DFT results

reaction Rh(Me-amd)(CO)2* → Rh(Me-amd)(CO)* + CO* on Rh(111) precovered with 11.4 Al per nm², 1.57 nm² cell, Me-amd: N,N'-dimethylacetamidinate; harmonic transition-state theory on rev-vdW-DF2 (remark: this method missed its lab check on clean surfaces' barriers; the surface itself rearranges; the layer rearranges into a higher form than its reference, and a lower one may exist; an adsorbed state may be short-lived; it may split as it lands; the layer has a lower arrangement that the search missed; the barrier may be far too high, as the path may not begin at the reactant's lowest pose; the search may have missed a lower arrangement of the layer; only an estimate, as no saddle converged; may be too fast, as any rise to the separated fragments isn't counted); log10 of the forward rate constant in s⁻¹ at 200 °C: 7.9; log10 of the forward rate constant in s⁻¹ at 300 °C: 8.7; log10 of the forward rate constant in s⁻¹ at 400 °C: 9.2
reaction Ir(EtCp)(chd)* → Ir(EtCp)* + chd* on Ir(111) precovered with 5.6 NH per nm², 1.61 nm² cell, chd: 1,3-cyclohexadiene; harmonic transition-state theory on RPBE//rev-vdW-DF2 (remark: the layer rearranges into a lower form than its reference; the surface itself rearranges; counts from the reactant's rearranged layer; the top may be too high, as its layer is in a higher form than the reactant's; the search may have missed a lower arrangement of the layer; DFT didn't follow the whole path; may be too fast, as any rise to the separated fragments isn't counted; the reactant is unbound in this method, so this means little); log10 of the forward rate constant in s⁻¹ at 200 °C: -13.8; log10 of the forward rate constant in s⁻¹ at 300 °C: -9.1; log10 of the forward rate constant in s⁻¹ at 400 °C: -5.7